{"formula": "non-crystalline In-Zn oxide of metal composition In:Zn = 2:1", "case": "O atom (bonded to 3 In and 1 Zn; 3.91 Å from the defect) at an O vacancy (charge +2; the missing O was bonded to 2 In and 1 Zn; nearest metals In at 2.1 Å, Zn at 2.4 Å, In at 3.0 Å, Zn at 3.0 Å and In at 3.2 Å)", "xc": "LAK on r2SCAN geometries", "remark": "such values missed their lab check; a learned potential made the glass; includes a lasting rearrangement of the glass", "quadrupole coupling C_Q of ¹⁷O [MHz]": 1.81}
{"formula": "amorphous Si₃N₄ surface terminated with 4.3 NH₂ and 4.3 NH per nm²", "case": "etch step (*N)3SiF + HF(g) → (*N)2SiF2 + *NH (HF breaking the Si-N back bond, with a neighbouring group of the surface as the proton's relay), fourfold-coordinated Si, initially 1.60 Å from F and 1.73/1.76/1.78 Å from its N neighbors, 1.78 Å bond dissociates, 1.16 nm² simulation cell", "xc": "r2SCAN+rVV10", "remark": "not checked against measurements; its edge-sharing tetrahedra may be unusually reactive; one patch of a glass that a learned potential made; one site of one small amorphous model; the surface is metastable, as it has a lower form", "reaction energy (from the separated reactants to the product) [eV]": -2.08}
{"formula": "aqueous Si-O scission with H₃PO₄ as the etching species (Si(OSiH₃)F₂-OSiH₃ cluster for SiO₂)", "case": "no added explicit waters, c(etchant) = 1 mol dm⁻³, via an associative pathway", "xc": "PBE0-D3(BJ)/SMD//B3LYP-D4", "remark": "this method missed its lab check; the change with temperature is unreliable", "log10 of the Eyring rate per bond in s⁻¹ (80 °C, 1 mol/L of etchant)": 2.5, "log10 of the Eyring rate per bond in s⁻¹ (160 °C, 1 mol/L of etchant)": 2.6}
{"formula": "AlN (0001) face with adsorbed fluorine (F/top-layer Al atomic ratio = 0.75)", "case": "surface Al atom (bonded to 3 N and F; 1.8 Å below the adsorbate-free surface's top heavy atom) beside intact adsorbed AlMe2Cl, at a coverage of 1.00/nm²", "xc": "PBEsol ΔSCF on r2SCAN+rVV10 geometries", "remark": "its lab check passed, but had no case like this; the slab has an unscreened polarization field; the slab's own field lowers the top's lines by roughly 0.55 eV against the substrate's; at best metastable, as a reacted form is lower; a bond of the surface opens", "core-level Al 2p3/2 binding-energy shift (relative to the substrate's own line) [eV]": 0.83}
{"formula": "diamond-cubic germanium", "case": "pair made of N on a lattice site and a Ge vacancy, at the measured lattice, charge 0, spin 1/2, about Cs symmetry, nucleus: Ge with 4 Ge at 2.45 to 2.46 Å, 4.13 Å from the atom with the most spin", "xc": "DD-PBE0 on HSE06 geometries", "remark": "probably depends on the cell's size; sensitive to the k-mesh; rough, as it's sensitive to the k-mesh; the isotropic part lacks core polarization", "isotropic ⁷³Ge hyperfine coupling a [MHz]": -5.55, "axial ⁷³Ge hyperfine coupling b (A∥ = a + 2b) [MHz]": -2.07}
{"formula": "rhombohedral lanthanum aluminum oxide", "sg": "R3̄c, #167", "case": "Sb-for-Al substitution, global-minimum configuration found for each charge state", "xc": "DD-r2SCAN", "remark": "rough, as the host's stress is far from linear; not checked against measurements", "relaxation volume (charge +2, Fermi level at the valence band top) [Å³]": 11.3, "relaxation volume (charge +2, Fermi level at the conduction band bottom) [Å³]": 8.6, "slope of the formation energy with tensile biaxial strain in the (001) plane (charge +2, Fermi level at the valence band top) [meV/%]": -244, "slope of the formation energy with tensile strain under uniaxial stress along [100] (charge +2, Fermi level at the valence band top) [meV/%]": -57}
{"formula": "HfO₂(001) (monoclinic, clean surface)", "case": "surface Hf atom (bonded to 5 O, and to F of the adsorbate; 0.9 Å below the adsorbate-free surface's top heavy atom) beside intact adsorbed SF6, at a coverage of 0.95/nm²", "xc": "PBEsol ΔSCF on r2SCAN+rVV10 geometries", "remark": "its lab check passed, but had no case like this; the surface is metastable, as it has a lower form; its calibration, in a metal, may not carry over; less sure for a transition metal in a compound", "core-level Hf 4f7/2 binding energy (from the vacuum level of the adsorbate-free surface, calibrated to one measured line) [eV]": 21.88}
{"formula": "Si₀.₅Ge₀.₅(001)/SiO₂ heterostructure with the Si₀.₅Ge₀.₅ epitaxially strained to Si", "case": "Si atom (bonded to 1 O at 1.66 Å, 2 Si at 2.36 to 2.61 Å and 1 Ge at 2.40 Å; 1.4 Å from the defect's centre; 0.8 Å into the Si0.5Ge0.5 from the interface) at an O vacancy (charge 0; 0.4 Å into the Si0.5Ge0.5 from the interface) in a stack", "xc": "PBEsol ΔSCF on HSE06 geometries", "remark": "atoms' shifts narrowly missed their lab check; one small model of the interface; the alloy is an ordered stand-in; the frozen core made Si's shifts 12% too large in test molecules", "core-level Si 2p binding-energy shift (relative to the same atom without the defect) [eV]": -0.57, "initial-state part of the Si 2p shift (relative to the same atom without the defect) [eV]": -0.09, "final-state (screening) part of the Si 2p shift (relative to the same atom without the defect) [eV]": -0.48}
{"formula": "Ge-N bond breaking by aqueous H₃PO₄ etchant on surface-oxidized Ge nitride (surface cluster model GeF₃-NH₂)", "case": "1 M etchant, 3 more waters treated explicitly, associative channel", "xc": "ωB97M-V/SMD//B3LYP-D4", "remark": "this method missed its lab check; in ωB97M-V/SMD it lies below a neighboring minimum, so is no barrier from that side", "Gibbs energy of the first transition state relative to the separated reactants (Ge-O forms and H transfer, 25 °C) [kJ/mol]": 28.9}
{"formula": "clean GaAs(110) slab", "case": "surface Ga atom (bonded to 2 As, and to O of the adsorbate; 0.5 Å below the adsorbate-free surface's top heavy atom) beside reacted H2O2 (split into H2O (on Ga) and O (on As and Ga)), at a coverage of 0.74/nm²", "xc": "PBEsol ΔSCF on r2SCAN+rVV10 geometries", "remark": "its lab check passed, but had no case like this; its calibration, in a metal, may not carry over; other products may be lower", "core-level Ga 2p3/2 binding energy (from the vacuum level of the adsorbate-free surface, calibrated to one measured line) [eV]": 1122.10}
{"formula": "gas-phase reaction Pt(CH₂CHCH₂)₂ + CH₃CH₂OH → Pt(CH₂CHCH₂)(CH₃CH₂O) + CH₃CHCH₂", "xc": "PBE0-D3(BJ)//ωB97X-D3(BJ)", "remark": "the same calculation in ωB97M-V missed its lab check on transition metals' reaction enthalpies", "reaction enthalpy at 298 K [kJ/mol]": 68.3}
{"formula": "adsorbed SiH₃CH₃ splitting into adsorbed CH₃ and SiH₃ on the C54-TiSi₂(131) slab (Si/Ti-terminated, axes a < b < c)", "xc": "harmonic transition-state theory on r2SCAN+rVV10//rev-vdW-DF2", "remark": "the same calculation in rev-vdW-DF2 missed its lab check on barriers; a lower path, on which other bonds change too, may exist", "log10 of the forward rate constant in s⁻¹ (200 °C)": 0.0, "log10 of the forward rate constant in s⁻¹ (300 °C)": 2.1, "log10 of the forward rate constant in s⁻¹ (400 °C)": 3.5, "log10 of the backward rate constant in s⁻¹ (300 °C, per site at unit coverages)": -1.8, "log10 of the reaction probability per collision from the gas (300 °C)": -3.7}
{"formula": "cubic platinum dialuminide", "sg": "Fm3̄m, #225", "case": "freestanding 0.79 nm thick membrane with (100) surface orientation, made, 5 atomic layers, Al-terminated on both sides, T = 300 K, transport along [001]", "xc": "r2SCAN meta-GGA", "remark": "not checked against measurements", "ballistic conductance per width [G₀/nm]": 8.34, "ballistic conductance per cross-sectional area [×10¹⁵ S/m²]": 0.821, "ratio to the bulk's ballistic conductance per area": 0.892, "ratio to the bulk's conductivity (at the same constant relaxation time)": 0.768}
{"formula": "thermal ALD, film: Mo₅Si₃, starting surface: Mo₅Si₃(110), Si-terminated, pulse sequence: MoF₅, SiH₂Cl₂", "case": "doses: 10 Pa for 2 s then 100 Pa for 10 s, with 5 s purges", "xc": "a mean-field microkinetic model on rev-vdW-DF2 (worse than guessing on published processes)", "remark": "this model missed its lab check; growth from the precursor alone may be false; some by-products' volatility is assumed; whether it grows is reversed if a metal atom can join or leave the film with one halogen; saturation is unsure, as dense layers rebuild the surface; no growth of Mo5Si3; that may be false, as this functional puts deposition too far uphill; the outcome rests on a by-product's vapour pressure, which is very unsure", "net Mo growth per cycle (100 °C) [atoms/nm²]": 0.00, "net Si growth per cycle (100 °C) [atoms/nm²]": 0.00}
{"formula": "β-Ga2O3", "sg": "C2/m", "case": "Be on Ga's site, charge +1, spin 1, on the Ga site with 4 O at a mean 1.84 Å, about C1 symmetry, nucleus: Ga with 6 O at 1.92 to 2.15 Å, 2.15 Å from the atom with the most spin, mean of 2 alike", "xc": "r2SCAN on HSE06 geometries", "remark": "a lower, rearranged state exists", "quadrupole coupling eQVzz/h of ⁶⁹Ga [MHz]": 25.1, "net spin on the atom (in its Voronoi cell) [electrons]": -0.007}
{"formula": "a-InGaZnO₄ surface at a coverage of 6.9 OH/nm²", "case": "band of the Mo-O stretch of O bonded to Ga and Mo (mixed with the Ga-O stretch of O bonded to Ga and Mo; bend of OH bonded to two Zn; one mode per cell) at the reacting site before the step O-MoO2Cl* + H2O → O-MoO2(OH)* + HCl (earlier: MoO2Cl2 binds at O-H and loses Cl as HCl), cell covering 1.2 square nanometres", "xc": "DFT (PBEsol)", "remark": "not checked against measurements; one small patch, and a learned potential made the glass", "infrared intensity (per cell, field normal to the surface) [km/mol]": 6.6}
{"formula": "amorphous indium gallium zinc oxide with an atomic ratio of In:Ga:Zn = 5:1:3", "case": "O atom (neighbours Zn at 1.98 Å (which has 4 O), In at 2.19 Å (5 O), In at 2.30 Å (4 O), In at 2.34 Å (6 O); 3.65 Å from the defect) at an O vacancy (charge 0; the missing O was bonded to 2 In and 2 Zn; nearest metals Zn at 1.5 Å, In at 1.9 Å, In at 2.0 Å, Zn at 2.9 Å and Zn at 3.5 Å)", "xc": "LAK ΔSCF on r2SCAN geometries", "remark": "not checked against measurements; a learned potential made the glass; the structure isn't a minimum in HSE06", "core-level O 1s binding-energy shift (relative to its element's mean in the defect-free film) [eV]": -0.23}
{"formula": "Si(100)-(2×1), with one H on each dimer atom", "case": "one impact of a neutral 50 eV Ar atom, incident along the normal, aimed at a point 0.1 Å from the middle of the widest gap between the top atoms, on a line that passes 1.91 Å from Si 1.2 Å below the top and 0.15 Å from Si 2.5 Å below the top, slab at 0 K, depths below the host's highest atom, negative above it", "xc": "r2SCAN molecular dynamics", "remark": "one trajectory, not a mean", "distance from the projectile to its nearest atom (at 0.8 fs) [Å]": 3.03, "distance from the projectile to its nearest atom (at 5 fs) [Å]": 2.80, "distance from the projectile to its nearest atom (at 9.2 fs) [Å]": 2.73, "distance from the projectile to its nearest atom (at 13.4 fs) [Å]": 2.80, "distance from the projectile to its nearest atom (at 17.6 fs) [Å]": 2.38, "distance from the projectile to its nearest atom (at 22 fs) [Å]": 1.99}
{"formula": "Mo(N(CH₃)₂)4(a) → Mo(N(CH₃)₂)3(a) + N(CH₃)₂(a) on Mo(321) at an O precoverage of 13.2 nm⁻²", "case": "1.67 nm² of surface per periodic cell", "xc": "r2SCAN+rVV10//rev-vdW-DF2", "remark": "the same calculation in rev-vdW-DF2 missed its lab check on clean surfaces' barriers; the layer has a lower arrangement that the search missed", "activation barrier from the adsorbed reactant [eV]": 0.06, "energy of the transition state relative to the gas-phase reactant [eV]": -4.87}
{"formula": "bare CoSi2(111), ending in a Si-Co-Si trilayer", "case": "ordered monolayer of the amine C10H6F17N (R-NH2 → RNH2*, R = 1H,1H,2H,2H-perfluorodecyl), grafting density 2.73 molecules/nm², 1 per simulation cell", "xc": "r2SCAN+rVV10 on rev-vdW-DF2 geometries", "remark": "this kind of calculation missed its lab check; such changes were mostly too negative", "change in work function on coating [eV]": -1.61}
{"formula": "rutile tin(IV) oxide", "sg": "P4₂/mnm, #136", "case": "C-for-O substitution, -1 charge state with 1 unpaired e⁻", "xc": "r2SCAN meta-GGA", "distance from C to Sn (the nearest Sn) [Å]": 2.06, "stretching force constant between C and Sn (the nearest Sn) [eV/Å²]": 15.3, "distance from C to Sn (the 2nd to 3rd nearest Sn) [Å]": 2.08, "stretching force constant between C and Sn (the 2nd to 3rd nearest Sn) [eV/Å²]": 13.7, "distance from C to O (the nearest O) [Å]": 2.74, "stretching force constant between C and O (the nearest O) [eV/Å²]": 4.0}
{"formula": "bare GaN(10-10)", "case": "ordered monolayer of the thiol C4H10S (R-SH → RS* + H*, R = butyl, H* on a surface anion), 3.04 molecules per nm², 1 per cell", "xc": "r2SCAN+rVV10 on rev-vdW-DF2 geometries", "remark": "this kind of calculation missed its lab check; such changes were mostly too negative", "change in work function on coating (the step in the vacuum level, with no band bending) [eV]": -0.21}
{"formula": "a 2-atom Ta cluster on TiN(111), with a full layer of NH in the places of the next N", "case": "lowest form found, including any reaction with the surface", "xc": "r2SCAN+rVV10", "remark": "it reacts with the surface, and a lower structure may well be missing; an idealized termination", "net Bader charge on the cluster [e]": 4.41, "net Hirshfeld spin moment on the cluster [μB]": 0.0, "adhesion energy against the free cluster frozen in this shape (positive if bound) [eV]": 14.82}
{"formula": "monoclinic β polymorph of Ga₂O₃ (C2/m) with Ga-site Pb doping (site fraction 4.17%, dopant density 1.6×10²¹/cm³)", "case": "periodic supercell, dopant charge state q = 0, site next to 6 O, undoped r2SCAN cell parameters, site point group m, SOC not included", "xc": "HSE06 on r2SCAN geometries", "remark": "not checked against measurements; another form is close in energy, and other methods may prefer it", "computed mean energy of the minority-spin impurity band in the gap (above the valence band edge) [eV]": 4.04, "computed bottom of the minority-spin impurity band in the gap (above the valence band edge) [eV]": 3.49, "computed top of the minority-spin impurity band in the gap (above the valence band edge) [eV]": 4.17, "filling of the minority-spin impurity band in the gap [%]": 0.0, "share on Pb of the minority-spin impurity band in the gap [%]": 39, "share on Pb's neighbors of the minority-spin impurity band in the gap [%]": 45}
{"formula": "aqueous Ti-O scission with HF as the etching species (Ti(OH)₃-OTi(OH)₃ cluster for TiO₂)", "case": "1 further explicit water, etchant at 1 mol/L, an alternative to the lowest path found, a path on which the metal first binds the new group", "xc": "ωB97M-V/SMD//B3LYP-D4", "remark": "this method missed its lab check; the metal has fewer neighbors than in many solids, so may react far more easily than its film; the metal may hold too few waters; ωB97M-V's barriers on metals are below measured ones; forms with a further bridge, which can be much lower, were left out", "Gibbs energy barrier at 25 °C (largest rise from the reactants or any minimum reached first) [kJ/mol]": 59.6}
{"formula": "the reaction Ir(EtCp)(cod)* → Ir(cyclo[C(CHCH3)CHCHCHCH])(cod)* + H* on Ir(211) precovered with 5.5 H per nm²", "case": "1.82 nm² cell, cod: 1,5-cyclooctadiene", "xc": "harmonic transition-state theory on rev-vdW-DF2", "remark": "this method missed its lab check on clean surfaces' barriers; an adsorbate's ring lies on the surface, and has nearly left its metal; may be too fast, as any rise to the separated fragments isn't counted", "log10 of the forward rate constant in s⁻¹ (200 °C)": 7.0, "log10 of the forward rate constant in s⁻¹ (300 °C)": 8.0, "log10 of the forward rate constant in s⁻¹ (400 °C)": 8.7}
{"formula": "oxygen vacancy near the HfO₂/Si(001) interface", "case": "0.3 Å into the amorphous HfO2 from interface 1, the upper (001) face of Si against HfO2, total charge +2, reaction: H in the O vacancy + H on a nearby anion → the vacancy + H2", "xc": "r2SCAN meta-GGA", "remark": "one path at one site in one model; only H's modes are counted; not checked against measurements", "zero-point correction to the forward barrier (with hydrogen) [eV]": -0.071, "zero-point correction to the forward barrier (with deuterium) [eV]": -0.050, "zero-point correction to the reverse barrier (with hydrogen) [eV]": -0.007, "zero-point correction to the reverse barrier (with deuterium) [eV]": -0.005, "zero-point correction to the reaction energy (with hydrogen) [eV]": -0.064, "zero-point correction to the reaction energy (with deuterium) [eV]": -0.045}
{"formula": "an O vacancy near the interface of amorphous La2O3 on amorphous SiO2", "case": "6.1 Å into the amorphous La2O3 from interface 1, total charge +2, reaction: H in the O vacancy + H on a nearby anion → the vacancy + H2", "xc": "r2SCAN meta-GGA", "remark": "one path at one site in one model; not checked against measurements", "forward barrier [eV]": 1.09}
{"formula": "Mo2C", "sg": "Pbcn", "case": "dissolved Be, rich limits set by the pure elements or spontaneous vacancies, ignoring other compounds", "xc": "PBEsol on r2SCAN geometries", "remark": "the same calculation in r2SCAN missed its lab check", "equilibrium activation energy of diffusion by Mo vacancies, from its most stable site (Mo-rich) [eV]": 5.11, "equilibrium activation energy of diffusion by Mo vacancies, from its most stable site (C-rich) [eV]": 4.80}
{"formula": "amorphous indium gallium zinc oxide with an atomic ratio of In:Ga:Zn = 3:2:1", "case": "O atom (bonded to 2 In and 2 Zn; 3.25 Å from the defect) at an O vacancy (charge 0; the missing O was bonded to 1 In, 1 Ga and 1 Zn; nearest metals Zn at 1.5 Å, Ga at 1.7 Å, In at 2.5 Å, In at 3.1 Å and Ga at 3.4 Å)", "xc": "HSE06 on r2SCAN geometries", "remark": "such values missed their lab check; a learned potential made the glass", "quadrupole coupling C_Q of ¹⁷O [MHz]": -1.93}
{"formula": "gas-phase ion-pair formation e⁻ + SiCl3(hfac) → SiCl2(hfac)⁺ + Cl⁻ + e⁻", "case": "hfac: hexafluoroacetylacetonato", "xc": "r2SCAN-D4//ωB97X-D3(BJ)", "remark": "not checked against measurements", "thermochemical threshold energy at 0 K [eV]": 6.44}
{"formula": "α-cristobalite SiO₂(101) surface with 4.9 single silanol groups/nm²", "case": "reaction O-H* + SiMe4 → O-SiMe3* + CH4 (first ligand exchange), calculated in a cell of 1.63 square nanometers", "xc": "transition-state theory on HSE06-D3(BJ)//r2SCAN+rVV10", "remark": "r2SCAN+rVV10 missed its lab check on barriers", "log10 of the rate constant of crossing the barrier in s⁻¹ (from the adsorbed state, 300 °C)": -5.3, "log10 of the rate constant of crossing the barrier in s⁻¹ (from the adsorbed state, 400 °C)": -2.9}